First-principles data

| formula | space group | functional | splitting of the top two valence bands [eV] |
|---|---|---|---|
| Y3VO7 | C2221 | DFT (r2SCAN) | 0.13 |
| C22H14N4O4 | No. 2 | r2SCAN+rVV10 | 0.42 |
| AgRhS2 | No. 156 | DFT (r2SCAN) | 0.06 |
| CaAcPH2 | No. 63 | DFT (r2SCAN) | 0.45 |
| KBi4F13 | No. 82 | DFT (r2SCAN) | 0.06 |
| RaPdO2 | Cmcm | DFT (r2SCAN) | 0.44 |
| KAgO | I4/mmm | DFT (r2SCAN) | 0.13 |
| Na3Tl2AcO6 | No. 12 | DFT (r2SCAN) | 0.17 |
| Sr7Br2Cl12 | P-6 | r2SCAN+rVV10 | 0.00 |
| FrRbSnO3 | No. 15 | DFT (r2SCAN) | 0.00 |
| Tl4As2O7 | No. 164 | DFT (r2SCAN) | 0.21 |
| GeO2 | No. 40 | DFT (r2SCAN) | 0.00 |